First-principles data

According to r2SCAN+rVV10, the reaction S-S + HBr → S-Br + H-S of one molecule with one S-S bond in amorphous GeS2 (at one 2.06 Å bond picked as typical, with the attacked S bonded to 1 S and 1 Ge, and the leaving S to 1 S and 1 Ge at an angle of 102° to the bond, in the product) (remark: a learned potential made the glass) has a distance from the attacked S to the leaving S of 2.68 Å, a distance from the attacked S to the molecule's Br of 2.28 Å, a distance from the molecule's Br to the transferred H of 5.38 Å and a distance from the leaving S to the transferred H of 1.35 Å.